Simulation summary

We ran SOGGA on rhombohedral ordered Mg₀.₂Cd₀.₆Zn₀.₂Te [R3m] and found that its mean electron mass is 0.09 m_e.
We ran PBEsol+D3 on MgZn2S2Te [Imm2] and found that its hole mass (harmonic mean over directions) is 0.571 m_e.
We ran r²SCAN on orthorhombic La₃As₂Se [Immm] and found that its volume is 29.3 Å³/atom.
We ran HSE on Zr2N2Se [P63/mmc] (+1% biaxial strain in the (0001) plane, other dimensions held) and found that its lowest optical phonon at the zone centre (negative if imaginary) is 69.69 cm⁻¹.